formula	space group	case	method	remark	mean electron mass [electron masses]
Ba2BiTaO6	C2/m	-4.5% uniaxial strain along [010], other dimensions held	PBEsol	-	0.46
Li2GeI4	I4/mmm, No. 139	-	BEEF-vdW	-	0.19
SnRaLiNaTe4	I-4, No. 82	-	PBEsol	-	0.50
CdMg3O4	R-3m	-	PBEsol	-	0.33
C2N4O4S3	C2/c, No. 15	under 1.5 GPa pressure	r²SCAN+D3(BJ)	-	2.65
oxygen	C2/m, No. 12	-	TASK	doubtful	1.82
LuCaNaH6	P-6, No. 174	-	HSE06	doubtful	1.02
yttrium orthovanadate	I4_1/amd, No. 141	+2% biaxial strain parallel to (100), zero out-of-plane strain	SCAN+rVV10	-	1.18